alpha-Li3N, Cd_Li (6-fold site), substitution level 1/24; PBEsol; substitutional energy: 2.2 eV
GeSSe, neutral S_Se in a sheet, supercell of 36 atoms; SCAN (remark: doubtful); conduction band minimum below the vacuum level: 6.1 eV
vanadium chromium hydride (VCrH) (Cm, no. 8), (0 1 0) surface, thickness t = 4.3 Å; LDA; E_vac − EF: 3.5 eV
tungsten molybdenum silicide (W2MoSi6) (C222, no. 21); PBE; length of lattice vector a: 4.612 Å; cell parameter along the b axis: 7.998 Å; cell parameter along the c axis: 6.633 Å; mass density: 8.580 g/cm^3; avg. NN distance rNN: 2.572 Å; min. internuclear distance: 2.566 Å
(10-10)-oriented intermetallic PtCu5 surface (P-3m1, no. 164), thickness t = 6.8 Å; MEAM (force field); surface energy: 1.4 J/m²
intermetallic Fe6GaBi (P-6m2, no. 187), Mn_Fe (site 1 of 2), substitution level 1/18; PBEsol; electronic DOS in a window of about ±0.4 eV centered on the Fermi energy: 0.799 states/eV per atom; electron spin polarization in an energy window around EF: -13.29 %; total spin magnetic moment of the cell: 39.46 μB; largest on-site spin moment: 2.346 μB
intermetallic NiCu9 (P-6m2, no. 187); LDA (remark: doubtful: it includes the strain energy of another functional's geometry); E_f: 0.0 eV/atom
sodium lithium sulfide (NaLiS2) (C2/m, no. 12), (0 1 0) surface, thickness t = 11.4 Å; HSE06@PBE; conduction band minimum below the vacuum level: 3.2 eV
BaTiO3 (Amm2); revPBE; calculated largest energy gap near the Fermi level: 2.167 eV; calculated HOMO-LUMO energy gap ΔEHL: 2.167 eV [expt.: BaTiO3 (perovskite, P4mm): band gap 3.3 eV (approximate)]
sodium lithium chloride (NaLi3Cl4) (Pm-3m, no. 221); PBEsol; transverse acoustic velocity vT in polycrystalline form: 3.090 km/s; θD^el: 389.8 K
SrCa2F6 (P-3m1); PW91 (remark: doubtful: it includes the strain energy of another functional's geometry); E_f: -4.1 eV/atom
alpha-CaF2; PBEsol; length of lattice vector a: 5.420 Å [expt.: a = 5.464 Å (cubic)]